Computed values

InOAt in Pmmn by r²SCAN+rVV10 shifted to the HSE06 gap -> index of refraction along a at a wavelength of 589 nm 2.75, refractive index along the b axis at 589 nm 2.15, c-axis refractive index at 589 nm 2.67
SnRhBa2 in R3m, #160 by r²SCAN+rVV10 -> electronic density of states at the Fermi level N(EF) 0.92 per eV per atom
Ga2RhRuY in I-4m2, #119 by DFT-r2SCAN -> resistivity–mean free path product along the worst axis 62.0 ×10⁻¹⁶ Ω m²
Sn2Rh2Ce in P4/nmm, #129 by DFT-r2SCAN -> computed energy band gap 0.00 eV
V2TiScO6 in R3, #146 by r²SCAN+U shifted to the HSE06 gap -> ordinary index no at 589 nm (E ⊥ c) 3.47, c-axis refractive index at 589 nm 2.66
AgCuMg2 in P4/mmm, #123 by DFT-r2SCAN -> V/N 16.7 Å³/atom
Ni5O8 in R-3m, #166 by r²SCAN+U -> m* of holes parallel to the (001) plane 1.8 m_0, hole effective mass along the c axis 2.9 m_0
ZnIr2NiSc4 in R-3m, #166 by DFT-r2SCAN -> elastic modulus c11 214 GPa, elastic modulus c12 104 GPa, elastic modulus c13 92.1 GPa, elastic modulus c33 224 GPa, elastic modulus c44 47.9 GPa, elastic modulus c14 -13.4 GPa
BaSi(AsO4)2 in C2/m by DFT-r2SCAN -> E_hull 42 meV/atom, E_coh 5.08 eV atom⁻¹, theoretical density 4.58 g/cc
Ni5Zn2Ga in I4/mmm by DFT-r2SCAN -> spectral width of the hyperbolic regime 0.00 eV, average interband ε₂ between 800 and 2500 nm 48
Sc3Te4 in C2/m by r²SCAN+rVV10 -> d ln M/d ln V 5.17, B 49.6 GPa
Rh6Ce2H in Fm-3m, #225 by DFT-r2SCAN -> average Bader charge of Ce 1.39 e, average Bader charge of Rh -0.45 e, average Bader charge of H -0.11 e